Calculated properties

An O atom (bonded to 2 In and 1 Ga; 1.70 Å from the defect) at interstitial H (charge -1; as a hydroxyl; nearest metals Zn at 2.5 Å, Zn at 2.6 Å, In at 2.6 Å, In at 2.8 Å and Ga at 2.9 Å) in InGaZnO4 with an amorphous structure was studied in r²SCAN (remark: such values missed their lab check; a learned potential made the glass; metals trap two of the electrons, and in HSE06 such forms are almost never as stable as charge +1; includes a lasting rearrangement of the glass), where its ¹⁷O C_Q equals 3.26 MHz and its asymmetry parameter of the nuclear quadrupole interaction equals 0.44.